formula; method; remark; result
homogeneous gas reaction in which CuI and BCl3 swap ligands to yield CuCl and BCl2I; collision-limit rate theory on CCSD(T)//ωB97X-D3(BJ); "not checked against measurements; no saddle was found, and the real rate may be far lower"; "upper bound on log10(k_∞/cm³ molecule⁻¹ s⁻¹) at 100 °C -18.2; upper bound on log10(k_∞/cm³ molecule⁻¹ s⁻¹) at 200 °C -16.2; upper bound on log10(k_∞/cm³ molecule⁻¹ s⁻¹) at 300 °C -14.9; upper bound on log10(k_∞/cm³ molecule⁻¹ s⁻¹) at 400 °C -14.0"
homogeneous gas reaction in which NbI5 and Al(CH3)2Cl swap ligands to yield NbClI4 and Al(CH3)2I; collision-limit rate theory on PBE0-D3(BJ)//ωB97X-D3(BJ); "not checked against measurements; no saddle was found, and the real rate may be far lower; one step's saddle wasn't found in DFT"; "upper bound on log10(k_∞/cm³ molecule⁻¹ s⁻¹) at 100 °C -10.1; upper bound on log10(k_∞/cm³ molecule⁻¹ s⁻¹) at 200 °C -9.9; upper bound on log10(k_∞/cm³ molecule⁻¹ s⁻¹) at 300 °C -9.8; upper bound on log10(k_∞/cm³ molecule⁻¹ s⁻¹) at 400 °C -9.8"
homogeneous gas reaction in which NiCl2 and Al(C2H5)3 swap ligands to yield Ni(C2H5)Cl and Al(C2H5)2Cl; collision theory for hard spheres 5 Å across; "not checked against measurements; no saddle was found, and the real rate may be far lower; needs a change of spin, so may be far slower; the pair may be trapped as a complex"; "log10 of the upper limit to the high-pressure rate constant (cm³ molecule⁻¹ s⁻¹) for the triplet pathway at 100 °C -9.5; log10 of the upper limit to the high-pressure rate constant (cm³ molecule⁻¹ s⁻¹) for the triplet pathway at 200 °C -9.5; log10 of the upper limit to the high-pressure rate constant (cm³ molecule⁻¹ s⁻¹) for the triplet pathway at 300 °C -9.5; log10 of the upper limit to the high-pressure rate constant (cm³ molecule⁻¹ s⁻¹) for the triplet pathway at 400 °C -9.4"
homogeneous gas reaction in which Zr(CH3)3Cl and Al(CH3)3 swap ligands to yield Zr(CH3)4 and Al(CH3)2Cl; collision-limit rate theory on PBE0-D3(BJ)//ωB97X-D3(BJ); "not checked against measurements; no saddle was found, and the real rate may be far lower"; "upper bound on log10(k_∞/cm³ molecule⁻¹ s⁻¹) at 100 °C -14.9; upper bound on log10(k_∞/cm³ molecule⁻¹ s⁻¹) at 200 °C -13.6; upper bound on log10(k_∞/cm³ molecule⁻¹ s⁻¹) at 300 °C -12.7; upper bound on log10(k_∞/cm³ molecule⁻¹ s⁻¹) at 400 °C -12.0"
the gas-phase protolysis NiCl2 + (CH3)2NNH2 → Ni(CH3N(CH3)NH)Cl + HCl; collision-limit rate theory on PBE0-D3(BJ)//ωB97X-D3(BJ); "the same calculation in ωB97M-V missed its lab check on rates; no saddle was found, and the real rate may be far lower; a ground state's spin is unsure; the pair may be trapped as a complex"; "upper bound on log10(k_∞/cm³ molecule⁻¹ s⁻¹) at 100 °C -15.0; upper bound on log10(k_∞/cm³ molecule⁻¹ s⁻¹) at 200 °C -13.8; upper bound on log10(k_∞/cm³ molecule⁻¹ s⁻¹) at 300 °C -12.9; upper bound on log10(k_∞/cm³ molecule⁻¹ s⁻¹) at 400 °C -12.4"